* Cu$_{6}$WSiS$_{8}$ in P6$_{3}$mc, no. 186: r2SCAN r2SCAN band gap without spin-orbit coupling 1.43 eV